Calculated properties

Compound; System; Theory; Remark; Result
amorphous HfO2 surface with an OH density of 6.7 nm⁻²; "reaction O-H* + Hf(NO3)4 → O-Hf(NO3)3* + HNO3 at a full inhibitor layer of bis(dimethylamino)dimethylsilane (bound by SiMe2(NMe2)2 + H* → SiC4H12N* + C2H7N; 1.7 per nm²), surface cell area 1.19 nm², p = 10 Pa"; transition-state theory on rev-vdW-DF2//r²SCAN+rVV10; "not checked against measurements; an unconfirmed saddle; one patch of a glass that a learned potential made; with estimated vibrations"; "log10 of the rate constant of the reaction from the adsorbed state in s⁻¹ (250 °C) 11.0; log10 of the reverse rate constant in s⁻¹ (250 °C) 10.2; log10 of the reaction probability per collision (250 °C) -3.3"
bare W(110); "reaction Zr(NMe2)4 → Zr(NMe2)3* + NMe2* (Zr(NMe2)4 = tetrakis(dimethylamido)zirconium) at a full inhibitor layer of butanethiol (bound by BuSH → C4H9S* + ½ H2; 6.1 per nm²), less one molecule per cell,, 1.48 nm² cell, gas at 10 Pa"; transition-state theory on optB88-vdW//r²SCAN+rVV10; "not checked against measurements; a surface atom is drawn up, over an unknown barrier; from a constrained structure, not a true saddle; the reference layer relaxed to a lower form; with estimated vibrations"; log10 of the rate constant of the reaction from the adsorbed state in s⁻¹ (250 °C) -43.3